an O vacancy with added H and F near the interface of orthorhombic Hf0.5Zr0.5O2(100) on amorphous SiO2, 0.3 Å into the orthorhombic Hf0.5Zr0.5O2 from interface 1; HISS (remark: one site in one model; not checked against measurements); binding energy (positive if bound) relative to a free H atom and a free F atom (Fermi level at mid-gap of orthorhombic Hf0.5Zr0.5O2): 7.28 eV; binding energy (positive if bound) relative to a free H atom and a free F atom (Fermi level at the CBM of orthorhombic Hf0.5Zr0.5O2): 7.73 eV
an N vacancy with added H and F near the interface of Si3N4 on the polar faces of GaN, 1.4 Å into the GaN from interface 1, the Ga face, (0001), of GaN against Si3N4; HISS (remark: one site in one model; a lower state of another sort isn't counted; not checked against measurements); binding energy (positive if bound) relative to a free H atom and a free F atom (Fermi level at the CBM of GaN): 5.70 eV
an N vacancy with added H and F near the interface of Al2O3 on GaN(0001), 1.5 Å into the GaN from interface 1, the Ga face, (0001), of GaN against Al2O3; r²SCAN (remark: one site in one model; not checked against measurements); E_bind (free H and F atom reference, >0 = bound), q = 0 in both initial and final states: 6.48 eV; E_bind (free H and F atom reference, >0 = bound), q = -1 in both initial and final states: 7.14 eV; E_bind (free H and F atom reference, >0 = bound), q = -2 in both initial and final states: 7.46 eV